First-principles data

compound & symmetry & functional & result \\
\hline
SnSeO4 & #62 & DFT (PBEsol) & enthalpy of formation -0.92 eV atom⁻¹ \\
HfWO5 & #107 & HSE06@PBE & calculated energy band gap 3.30 eV \\